BaY4Te6 in Cmcm
functional: r2SCAN+rVV10
DOS at E_F with SOC: 0.36 per eV per atom

CaIn2Bi5 in No. 139
functional: r2SCAN+rVV10
DOS at E_F with SOC: 0.65 per eV per atom

RbTlBr2Cl in I4/mcm
functional: r2SCAN+rVV10
DOS at E_F with SOC: 0.22 per eV per atom

W7Cr in No. 166
functional: DFT-r2SCAN
DOS at E_F with SOC: 0.43 per eV per atom
cohesive energy including spin-orbit coupling: 7.01 eV atom⁻¹